Computed values

We ran ωB97M-V//ωB97X-D3(BJ) on the gas-phase ion-pair formation e⁻ + Se(tBu)Cl → Se(tBu)⁺ + Cl⁻ + e⁻ (remark: not checked against measurements) and found that its thermodynamic threshold energy at 0 K is 7.56 eV.